DFT results

Sn3MgTe4 (P4/mmm, tetragonal); r2SCAN+rVV10; localised surface plasmon Q factor (−ε_1/ε_2) for 633 nm light 0.36; solar absorptance of an opaque sample 37 %; luminous transmittance of a 10 nm thick film 19 %; energy width ΔE of the hyperbolic window 0.00 eV; ⟨ε_2^inter⟩ (800–2500 nm) 30